Simulation summary

| compound | space group | case | theory | remark | final-state energy EFS for H2O dissociation (adjacent fragments, RPBE) [eV] |
|---|---|---|---|---|---|
| W6Fe7 | R-3m | (0001) surface | RPBE | on the W side of (0001), O next to W, H to Fe and W | -1.57 |
| BaNb7O9 | P4/mmm | (001) surface | RPBE | on the BaO side of (001), O next to Ba, H to O | -1.06 |
| (001) Ti2GaGe3 surface | Amm2, no. 38 | - | RPBE | on the second side of (001), O next to Ti, H to Ge | 0.29 |
| (01-12) YZr2N3 surface | P-3m1, no. 164 | - | RPBE | on (01−12), O next to Y, H to N | -0.87 |